| compound | case | theory | remark | E_ads for reactive adsorption from the gas phase (negative if exothermic) [eV] |
|---|---|---|---|---|
| ClF3 adsorbed on bare InP(110) | coverage 0.68 per nm², reacted: split into Cl (on In and P), 2 × F (on In) and F (on P), 3 Cl-F bonds opened | HSE06-D3//r2SCAN+rVV10 | the same calculation in r2SCAN+rVV10 missed its lab check; other products may be lower | -8.58 |
| WF6 on OH/H-terminated GaAs(110), one OH per top Ga and one H per top As | coverage 0.74 per nm², reacted: WOF6 (with O from the surface, on Ga) | ωB97M-V//r2SCAN+rVV10 | not checked against measurements; the surface is metastable, as it has a lower form; other products may be lower | -1.55 |
| adsorbed OH on an unsupported MoSe2 monolayer | coverage 0.66 per nm², reacted: split into O (on Mo) and SeH (with Se from the surface, unbound), 1 O-H bond opened | ωB97M-V//r2SCAN+rVV10 | not checked against measurements; other products may be lower | -0.27 |
| AlEt3 adsorbed on bare AlN(10-10) | coverage 1.08 per nm², reacted: split into AlC4H10 (on Al and N) and C2H5 (on Al), 1 Al-C bond opened | ωB97M-V//r2SCAN+rVV10 | not checked against measurements; counts from the monomer, though the vapour can be largely dimers; other products may be lower | -4.15 |
| phenol adsorbed on bare monoclinic ZrO2(-111) | coverage 0.75 per nm², reacted: split into C6H5O (on Zr) and H (on O), 1 O-H bond opened | ωB97M-V//r2SCAN+rVV10 | other products may be lower | -2.34 |
| NbCl5 on clean monoclinic HfO2(-111) | coverage 0.76 per nm², reacted: split into NbCl4 (on Hf and O) and Cl (on Hf), 1 Nb-Cl bond opened | RPBE-D3//r2SCAN+rVV10 | not checked against measurements; other products may be lower | -2.86 |
| Si2H6 on the Si0.5Ge0.5(100) surface bearing OH on Si and H on Ge of every dimer in the alternate-side configuration | coverage 0.82 per nm², reacted: split into SiH3 (on Si) and SiOH4 (with OH from the surface, unbound), 1 Si-Si bond opened | RPBE-D3//r2SCAN+rVV10 | not checked against measurements; one random arrangement of the alloy; other products may be lower | -0.77 |
| SiH3(NiPr2) adsorbed on the hydroxylated bixbyite In2O3 (111) surface (3.4 bridging OH nm⁻²) | coverage 0.56 per nm², reacted: split into SiH2 (on O) and C6H15N (unbound), 1 Si-H and 1 Si-N bonds opened and 1 N-H bond formed | RPBE-D3//r2SCAN+rVV10 | not checked against measurements; electrons probably enter the slab's conduction band, so it's sensitive to the cell and method; other products may be lower | -2.27 |
| RuO4 on Si(110) terminated by one H atom per surface Si atom | coverage 0.80 per nm², reacted: split into RuO3H (with H from the surface, on Si) and O (on Si), 1 Ru-O bond opened | HSE06-D3//r2SCAN+rVV10 | not checked against measurements; other products may be lower | -6.64 |
| SiH2I2 on clean Ti(0001) | coverage 0.84 per nm², reacted: split into SiH (on Ti), H (on Ti) and 2 × I (on Ti), 1 Si-H and 2 I-Si bonds opened | rev-vdW-DF2 | the same calculation in r2SCAN+rVV10 missed its lab check; the program warned about an electronic state | -6.86 |
| MoCl5/GaN(10-10) adsorption system with a bare substrate | coverage 1.01 per nm², reacted: split into MoCl3 (on Ga and N) and 2 × Cl (on Ga), 2 Mo-Cl bonds opened | ωB97M-V//r2SCAN+rVV10 | not checked against measurements; other products may be lower | -5.55 |
| BCl3 on hydroxyl-covered α-Al2O3 (0001) with μ1-OH and bridging OH densities of 5.1 and 5.1 nm⁻², respectively | coverage 0.73 per nm², reacted: split into BCl2 (on O) and Cl (on Al), 1 B-Cl bond opened | HSE06-D3//r2SCAN+rVV10 | not checked against measurements; other products may be lower | -2.34 |